Simulation summary

According to HISS, a threefold-coordinated Si atom with one dangling bond and three Si neighbours, near the interface between HfSiO$_4$ and Si(001) (0.6 Å into the Si from interface 1, the upper (001) face of Si against HfSiO4, total charge 0, reaction: Si• + H2 → Si-H + H) (remark: one path at one site in one model; the released atom ends up bonded, not free; the same calculation in HSE06 missed its lab check) has an energy of the initial state relative to the neutral dangling bond alone and H2 in the gas of 0.10 eV, an energy of the transition state relative to the neutral dangling bond alone and H2 in the gas of 1.19 eV and a reaction energy from separated reactants to separated products of 1.04 eV.
According to PBE0-D3(BJ), the gas-phase reaction PH2(OSiMe3) → PH2 + OSiMe3 has a P-O distance to the leaving ligand in the reactant of 1.630 Å, a total Wiberg-Mayer bond order to the leaving ligand of 0.85, a relaxed force constant of the bond that breaks of 443 N/m, a Bader charge on the leaving ligand in the reactant of -0.76 e and an electronic dissociation energy to unrelaxed fragments of 387 kJ/mol.
According to optB88-vdW//rev-vdW-DF2, Cl* on Al/Rh-terminated RhAl(110) (remark: the same calculation in rev-vdW-DF2 missed its lab check) has an adsorption energy (negative if bound) of -3.50 eV and a formation energy (against HCl(g) and H2(g)) of -1.30 eV.
According to ωB97M-V/SMD//B3LYP-D4, the aqueous cleavage of the Si-O bond of Si(OH)2-O in the ring Si(OH)2O(Si(OH)2O)3 (a cluster model of SiO2) by HF2⁻ (1 M etchant, 3 more waters treated explicitly, associative channel) (remark: this method missed its lab check) has a Gibbs energy of the reactant complex relative to the separated reactants (25 °C) of -24.0 kJ/mol, a Gibbs energy of the first transition state relative to the separated reactants (Si-F forms and H transfer, 25 °C) of 22.1 kJ/mol, a Gibbs energy of the first intermediate relative to the separated reactants (adduct, 25 °C) of -3.1 kJ/mol, a Gibbs energy of the second transition state relative to the separated reactants (H transfer, 25 °C) of 9.7 kJ/mol, a Gibbs energy of the second intermediate relative to the separated reactants (adduct, 25 °C) of 7.9 kJ/mol and a Gibbs energy of the third intermediate relative to the separated reactants (adduct, 25 °C) of 13.6 kJ/mol.